Simulation summary

Formula, Space group, Case, Method, Bulk modulus B [GPa]
T2-MgAl2C2, P-3m1, +0.8% biaxial strain in the (11-20) plane, DFT (PBEsol), 132
RhCuIn2, P4/mmm, -, DFT (PBEsol), 132